Simulation summary

compound  case  functional  remark  result
MoH2Cp2 adsorbed on Mo(110) precovered with 4.6 H per nm²  1.75 nm² cell  optB88-vdW//rev-vdW-DF2  the same calculation in rev-vdW-DF2 missed its lab check on clean surfaces  binding energy to the surface (negative if bound) -4.30 eV
NbF<sub>4</sub>* on Si-terminated NbSi<sub>2</sub>(10-12)  -  RPBE//rev-vdW-DF2  the same calculation in rev-vdW-DF2 missed its lab check; some starts fell apart, so it may be short-lived  binding energy to the surface (negative if bound) -1.26 eV; reaction energy of formation from solid niobium, gaseous HF and gaseous H<sub>2</sub> -4.17 eV
HNMe2 adsorbed on bare RuAl(110)  coverage 1.00 per nm², intact  vdW-DF2  the same calculation in r2SCAN+rVV10 missed its lab check  ΔE<sub>ads</sub> (negative means binding) -0.94 eV
Hf(NMe2)4 adsorbed on fluorinated bixbyite In2O3(111), with 3.4 bridging F per nm²  coverage 0.56 per nm², intact  ωB97M-V//r2SCAN+rVV10  not checked against measurements; a bond of the surface opens  ΔE<sub>ads</sub> (negative means binding) -3.35 eV